Simulation summary

- amorphous HfO2 with 6.7 OH/nm², reaction O-H* + Y(MeCp)3 → O-Y(MeCp)2* + MeCpH (Y(MeCp)3 = tris(methylcyclopentadienyl)yttrium) at a full inhibitor layer of butanethiol (bound by BuSH + OH* → C4H9S* + H2O; 3.3 per nm²), 1.19 nm² cell, gas at 10 Pa: transition-state theory on ωB97M-V//r²SCAN+rVV10 (remark: not checked against measurements; a spectator ligand has slipped on or left its metal; a surface atom is drawn up, over an unknown barrier; an unconfirmed saddle; crowded by its periodic images; one patch of a glass that a learned potential made; the separated products may be too high; with estimated vibrations) log10 of the net turnover frequency in s⁻¹ at 150 °C, neglecting competing reactions -19.2, log10 of the net turnover frequency in s⁻¹ at 250 °C, neglecting competing reactions -16.2, log10 of the net turnover frequency in s⁻¹ at 350 °C, neglecting competing reactions -14.1
- bare (100) face of TiN, reaction [C6H13BO2]* + Ru(tmm)(CO)3 → [C6H13BO2]Ru(tmm)(CO)2* + CO (Ru(tmm)(CO)3 = tricarbonyl(trimethylenemethane)ruthenium) at a full inhibitor layer of pinacolborane (bound by HBpin → HBpin*; 2.2 per nm²), less one molecule per cell,, 1.78 nm² cell, gas at 10 Pa: transition-state theory on optB88-vdW//r²SCAN+rVV10 (remark: not checked against measurements; from a constrained structure, not a true saddle; its electronic state is in doubt; the final products' energy is unknown; with estimated vibrations) log10 of the net turnover frequency in s⁻¹ at 150 °C, neglecting competing reactions -20.0, log10 of the net turnover frequency in s⁻¹ at 250 °C, neglecting competing reactions -16.2, log10 of the net turnover frequency in s⁻¹ at 350 °C, neglecting competing reactions -14.0
- amorphous SiO2 slab terminated by 4.1 F per nm², reaction F* + Hf(MeCp)2Me(OMe) → OMe* + Hf(MeCp)2MeF (Hf(MeCp)2Me(OMe) = methoxo(methyl)bis(methylcyclopentadienyl)hafnium), 1.45 nm² cell, gas at 10 Pa: transition-state theory on optB88-vdW//r²SCAN+rVV10 (remark: r2SCAN+rVV10 missed its lab check on sticking probabilities; a higher saddle may lie on the way; an unconfirmed saddle; from a constrained structure, not a true saddle; one patch of a glass that a learned potential made; the adsorbed molecule has a nearly broken bond; the slab has a lower form) log10 of the net turnover frequency in s⁻¹ at 150 °C, neglecting competing reactions -1.4, log10 of the net turnover frequency in s⁻¹ at 250 °C, neglecting competing reactions -2.1, log10 of the net turnover frequency in s⁻¹ at 350 °C, neglecting competing reactions -2.5, log10 of the net turnover frequency in s⁻¹ at 450 °C, neglecting competing reactions -2.7
- bare W(110), reaction [C4H9S]* + Mo(PhEt)2 → [C4H9S]Mo(PhEt)* + PhEt (Mo(PhEt)2 = bis(ethylbenzene)molybdenum) at a full inhibitor layer of butanethiol (bound by BuSH → C4H9S* + ½ H2; 6.1 per nm²), 1.48 nm² cell, gas at 10 Pa: transition-state theory on optB88-vdW//r²SCAN+rVV10 (remark: not checked against measurements; a structure isn't fully relaxed; from a constrained structure, not a true saddle; its electronic state is in doubt; the final products' energy is unknown; with estimated vibrations) log10 of the net turnover frequency in s⁻¹ at 150 °C, neglecting competing reactions -109.9, log10 of the net turnover frequency in s⁻¹ at 250 °C, neglecting competing reactions -89.5, log10 of the net turnover frequency in s⁻¹ at 350 °C, neglecting competing reactions -75.5
- bare ruthenium(0001), reaction C7H18NSi* + H2 → SiMe3(NEt2) + H* at a full inhibitor layer of (diethylamino)trimethylsilane (bound by SiMe3(NEt2) → SiC7H18N* + ½ H2; 1.9 per nm²), 1.57 nm² cell, gas at 10 Pa: transition-state theory on optB88-vdW//r²SCAN+rVV10 (remark: r2SCAN+rVV10 missed its lab check on layers' densities and losses; includes a rearrangement of the surface; other bonds change too; the adsorbed molecule has a nearly broken bond; the loss may only thin the layer; the saddle covers only part of the step) log10 of the net turnover frequency in s⁻¹ at 150 °C, neglecting competing reactions 1.9, log10 of the net turnover frequency in s⁻¹ at 250 °C, neglecting competing reactions 2.2, log10 of the net turnover frequency in s⁻¹ at 350 °C, neglecting competing reactions 2.4, log10 of the net turnover frequency in s⁻¹ at 450 °C, neglecting competing reactions 2.5
- bare copper(111), reaction [C4H9S]* + Hf(MeCp)2Me2 → Me* + [C4H9S]Hf(MeCp)2Me (Hf(MeCp)2Me2 = dimethylbis(methylcyclopentadienyl)hafnium) at a full inhibitor layer of butanethiol (bound by BuSH → C4H9S* + ½ H2; 6.1 per nm²), less one molecule per cell,, 1.48 nm² cell, gas at 10 Pa: transition-state theory on r²SCAN+rVV10 (remark: not checked against measurements; an inhibitor lifts off the surface, over an unknown barrier; from a constrained structure, not a true saddle; the final products' energy is unknown; with estimated vibrations) log10 of the net turnover frequency in s⁻¹ at 150 °C, neglecting competing reactions -44.3, log10 of the net turnover frequency in s⁻¹ at 250 °C, neglecting competing reactions -36.3, log10 of the net turnover frequency in s⁻¹ at 350 °C, neglecting competing reactions -30.8